Computed values

With r2SCAN meta-GGA, we obtain for an O atom (bonded to 2 In and 1 Zn; 2.80 Å from the defect) at interstitial H (charge -1; as H on metal; nearest metals Zn at 1.6 Å, Zn at 1.8 Å, Ga at 2.6 Å, Zn at 2.7 Å and In at 3.2 Å) in InGaZnO4 in the amorphous phase (remark: such values missed their lab check; a learned potential made the glass; usually not the lowest form at this charge) a ¹⁷O quadrupolar coupling constant C_Q of 4.01 MHz and a η_Q of 0.40.